| compound | symmetry | system | method | remark | result | expt. |
|---|---|---|---|---|---|---|
| Pd2CuSn | P3m1 | at 8 GPa | DFT-LDA | - | density of electronic states g(E) within roughly 0.4 eV on either side of the Fermi level 0.491 states/eV per atom | - |
| cubic Cu | Fm3̄m, #225 | - | CHGNet 0.3.0 (machine-learned potential) | - | Hill shear modulus 31.11 GPa; Hill-averaged Young's modulus 87.99 GPa; elastic constant C11 188.9 GPa; elastic constant C12 162.0 GPa; elastic constant C44 53.91 GPa; Hill-averaged Poisson ratio 0.414 | shear modulus = 47 GPa (298 K), Young's modulus = 117 GPa (fcc), C11 = 169 GPa (cubic, single crystal, 298 K, adiabatic), C12 = 121.4 GPa (A1, single crystal, 298 K, adiabatic), C44 = 75 GPa (from elastic measurements), Poisson's ratio = 0.343 (A1 (fcc)) |
| Sc2GaAlO6 | P-6m2 | +1.6% uniaxial strain along [0001] | SevenNet-l3i5 (machine-learned potential) | - | cell volume per atom 11.0 Å3/atom | - |
| hexagonal CuNi₂Pt | P6̄m2, #187 | - | GGA-PBE | - | E_f 0.04 eV per atom | - |
| tetragonal Sn₂GeSi | P4̄m2, #115 | - | PBE+D3 | doubtful | Hill shear modulus 29.60 GPa; Hill-averaged Young's modulus 74.66 GPa; elastic constant C11 96.64 GPa; elastic constant C12 20.61 GPa; elastic constant C13 38.57 GPa; elastic constant C33 80.69 GPa | - |
| GaSbSe₃ | - | two-dimensional structure | AM05 | - | density of electronic states g(E) within roughly 0.2 eV on either side of the Fermi level 0.295 states/eV per atom | - |
| hexagonal ZrHfN₂ | P6̄m2, #187 | - | GGA-PBEsol | doubtful | mean Fermi velocity ⟨v_F⟩ 4.826 10⁵ m/s | - |
| Zr2TiPtSi4 | Pm | -3% biaxial strain in the (001) plane | LAK | - | density of electronic states g(E) within roughly 0.2 eV on either side of the Fermi level 0.438 states/eV per atom | - |